Simulation summary

Task: estimate the ωB97M-V without VV10//ωB97X-D3(BJ) result for gaseous HfCl3Br (name: bromotrichlorohafnium).
Answer: electric dipole moment 0.11 D

Q: What does PBE0-D3(BJ) give for gaseous WCl5(NHMe)?
A: The molecular dipole moment is 4.42 D, the orbital energy of the HOMO is -8.18 eV, the calculated E_gap (HOMO-LUMO) is 3.57 eV, the zero-point vibrational energy (ZPVE) is 160.3 kJ mol⁻¹, the S° at T = 298 K is 486 J/(mol K) and the harmonic frequency of the strongest IR band is 369 1/cm.

Q: What does ωB97M-V without VV10//ωB97X-D3(BJ) give for gaseous c-C4F8 (name: octafluorocyclobutane)?
A: The electric dipole moment is 0.00 D and the mean static electronic polarisability is 7.91 Å3.

Task: estimate the ωB97M-V without VV10//ωB97X-D3(BJ) result for gaseous Hdmamp (name: 1-dimethylamino-2-methyl-2-propanol).
Answer: electric dipole moment 2.32 D and mean static electronic polarisability 13.7 Å3